First-principles data

the reaction MoO2(acac)2(g) + 4 NH3(g) → Mo(s) + 4 HCN(g) + 6 CO(g) + 11 H2(g) (acac: acetylacetonate) was studied in rev-vdW-DF2 (remark: this method missed its lab check, putting depositions too far uphill), where its ΔE_elec of reaction equals 19.08 eV, its ΔG_rxn (200 °C, each gas at 1 bar) equals 5.61 eV, its ΔG_rxn (300 °C, each gas at 1 bar) equals 3.40 eV and its ΔG_rxn (400 °C, each gas at 1 bar) equals 1.16 eV.
the reaction Ru(dmbd)(CO)3(g) + 17 O3(g) → Ru(s) + 6 CO2(g) + 3 CO(g) + 17 O2(g) + 5 H2O(g) (dmbd: 2,3-dimethylbutadiene) was studied in RPBE//rev-vdW-DF2 (remark: this method missed its lab check, putting depositions too far uphill), where its ΔE_elec of reaction equals -57.22 eV, its ΔG_rxn (200 °C, each gas at 1 bar) equals -66.05 eV, its ΔG_rxn (300 °C, each gas at 1 bar) equals -67.91 eV and its ΔG_rxn (400 °C, each gas at 1 bar) equals -69.73 eV.